Calculated properties

BaZnAl3, (100) film, about 13 Å thick, with Cd for the outermost Zn
functional: HSE06
electron work function: 3.61 eV

IrCu, (110) film, about 8 Å thick ({110} on the underlying tetragonal axes), with Ag for the outermost Cu
functional: r2SCAN
electron work function: 5.05 eV

Mg$_2$NiAg(110) slab [P4/mmm], 6.5 Å film
functional: PBEsol
electron work function: 4.00 eV

SrCu2As2, (100) film, about 11 Å thick (on the ordered crystal's own axes), with Ag for the outermost Cu
functional: HISS
electron work function: 4.13 eV

La8PtAu2, (110) film, about 10 Å thick (on the ordered crystal's own axes), with Y for the outermost La
functional: PBEsol
electron work function: 3.00 eV

ScRuNiSi2 [I-4m2], (100) surface, 7.7 Å film
functional: r2SCAN
electron work function: 4.51 eV

Mg$_3$ZnAl(110) slab [C2/m], 4.2 Å film
functional: HISS
electron work function: 3.38 eV

TiPdIn [P63/mmc], (10-10) surface, 8.0 Å film
functional: r2SCAN
electron work function: 4.78 eV

BaAuNiSn2, (100) film, about 9 Å thick (on the ordered crystal's own axes)
functional: HSE12s
electron work function: 3.77 eV

AuBi(10-10) slab [P6$_3$/mmc], 11.9 Å film
functional: HSE06
electron work function: 3.95 eV

NiPtBi$_2$(11-20) slab [P-3m1], 4.3 Å film
functional: N12
remark: doubtful
electron work function: 3.38 eV

Hf5C4N [I4/m], (110) surface, 10.3 Å film
functional: N12
electron work function: 3.11 eV